Simulation summary

According to DFT (r2SCAN), SrGeSSe [P4/mmm] has a formation energy of -1.14 eV/atom. At the WC level, Cd2GeTe4 [I-4] shows a formation energy of -0.18 eV/atom. At the SCAN level, RbRhS2 [R3m] shows a formation energy of -0.92 eV/atom. According to BEEF-vdW, Sn4SiGe5 [Cm] has a formation energy of 0.07 eV/atom. According to hybrid DFT (HSE06), Ta3W2Ti [P4/mmm] (remark: doubtful: it includes the strain energy of another functional's geometry) has a formation energy of -0.02 eV/atom. According to r²SCAN+SOC, NbMo2Se2Te4 [P3m1] (remark: doubtful: it includes the strain energy of another functional's geometry) has a formation energy of -0.52 eV/atom. According to hybrid DFT (HSE06), Ga3In2As4Sb [Cm] has a formation energy of -0.36 eV/atom. At the optB86b-vdW level, Na2AcYSe4 [P2/m] shows a formation energy of -1.74 eV/atom. According to DFT (r2SCAN), MgPd2Ga [P4/mmm] has a formation energy of -0.70 eV/atom. According to hybrid DFT (HSE06), InGa2Se2 [R3m] has a formation energy of -0.35 eV/atom. According to PET-OMat-S+D3(BJ) (machine-learned potential), Ga2Al2Te5Se [Cm] has a formation energy of -0.37 eV/atom. At the DFT-LDA level, HfTiGe2Te2 [P4mm] shows a formation energy of -0.70 eV/atom.